We ran r2SCAN on Mg5Sn6 (Immm, No. 71) and found that its plasma frequency is 8.05 eV, its rms Fermi velocity is 12.4 ×10⁵ m/s, its resistivity times mean free path is 9.86 ×10⁻¹⁶ Ω m², its lowest plasma frequency is 7.46 eV, its highest plasma frequency is 8.35 eV and its resistivity times mean free path along best axis is 9.21 ×10⁻¹⁶ Ω m². When In3Ga12Sn (P4/mmm, No. 123) is calculated with r2SCAN, the plasma frequency is 8.60 eV, the rms Fermi velocity is 12.1 ×10⁵ m/s, the resistivity times mean free path is 8.46 ×10⁻¹⁶ Ω m², the lowest plasma frequency is 6.76 eV, the highest plasma frequency is 9.39 eV and the resistivity times mean free path along best axis is 7.20 ×10⁻¹⁶ Ω m². We ran r2SCAN on ScMg2Pd2Ga (Pmc21, No. 26) and found that its plasma frequency is 4.13 eV, its rms Fermi velocity is 5.21 ×10⁵ m/s, its resistivity times mean free path is 16.1 ×10⁻¹⁶ Ω m², its lowest plasma frequency is 3.45 eV, its highest plasma frequency is 4.50 eV and its resistivity times mean free path along best axis is 12.3 ×10⁻¹⁶ Ω m². When WMnPd6 (P4/mmm, No. 123) is calculated with r2SCAN, the plasma frequency is 2.68 eV, the rms Fermi velocity is 3.65 ×10⁵ m/s, the resistivity times mean free path is 29.2 ×10⁻¹⁶ Ω m², the lowest plasma frequency is 1.84 eV, the highest plasma frequency is 3.01 eV and the resistivity times mean free path along best axis is 22.9 ×10⁻¹⁶ Ω m². We ran r2SCAN on Sc4IrZn3 (P4/mmm) and found that its plasma frequency is 4.47 eV, its rms Fermi velocity is 4.65 ×10⁵ m/s, its resistivity times mean free path is 12.2 ×10⁻¹⁶ Ω m², its lowest plasma frequency is 4.09 eV, its highest plasma frequency is 4.64 eV and its resistivity times mean free path along best axis is 11.5 ×10⁻¹⁶ Ω m². When La4Ni2Rh (Fdd2, No. 43) is calculated with r2SCAN, the plasma frequency is 2.08 eV, the rms Fermi velocity is 2.11 ×10⁵ m/s, the resistivity times mean free path is 27.0 ×10⁻¹⁶ Ω m², the lowest plasma frequency is 1.95 eV, the highest plasma frequency is 2.27 eV and the resistivity times mean free path along best axis is 22.8 ×10⁻¹⁶ Ω m². When ZrSbS4 (C2/m, No. 12) is calculated with r2SCAN+rVV10, the plasma frequency is 2.90 eV, the rms Fermi velocity is 4.82 ×10⁵ m/s, the resistivity times mean free path is 31.4 ×10⁻¹⁶ Ω m², the lowest plasma frequency is 1.05 eV, the highest plasma frequency is 4.02 eV and the resistivity times mean free path along best axis is 18.7 ×10⁻¹⁶ Ω m². We ran r2SCAN on CoIr4Ga3 (I4/mmm, No. 139) and found that its plasma frequency is 4.71 eV, its rms Fermi velocity is 8.18 ×10⁵ m/s, its resistivity times mean free path is 19.0 ×10⁻¹⁶ Ω m², its lowest plasma frequency is 4.16 eV, its highest plasma frequency is 4.97 eV and its resistivity times mean free path along best axis is 17.4 ×10⁻¹⁶ Ω m². When Cu3MnSe4 (P-43m, No. 215) is calculated with r2SCAN, the plasma frequency is 1.74 eV, the rms Fermi velocity is 2.13 ×10⁵ m/s, the resistivity times mean free path is 38.8 ×10⁻¹⁶ Ω m² and the spin polarisation of current is 100 %. When Y3In3TiSe8 (R-3m, No. 166) is calculated with r2SCAN+rVV10, the plasma frequency is 0.55 eV, the rms Fermi velocity is 2.28 ×10⁵ m/s, the resistivity times mean free path is 432 ×10⁻¹⁶ Ω m², the lowest plasma frequency is 0.53 eV, the highest plasma frequency is 0.59 eV and the resistivity times mean free path along best axis is 420 ×10⁻¹⁶ Ω m². When La2NiRhSi4 (Amm2, No. 38) is calculated with r2SCAN, the plasma frequency is 2.72 eV, the rms Fermi velocity is 3.27 ×10⁵ m/s, the resistivity times mean free path is 24.8 ×10⁻¹⁶ Ω m², the lowest plasma frequency is 2.49 eV, the highest plasma frequency is 2.92 eV and the resistivity times mean free path along best axis is 21.2 ×10⁻¹⁶ Ω m². When La6Co2In (C2/m, No. 12) is calculated with r2SCAN, the plasma frequency is 2.68 eV, the rms Fermi velocity is 3.46 ×10⁵ m/s, the resistivity times mean free path is 25.4 ×10⁻¹⁶ Ω m², the lowest plasma frequency is 2.36 eV, the highest plasma frequency is 2.99 eV and the resistivity times mean free path along best axis is 22.3 ×10⁻¹⁶ Ω m².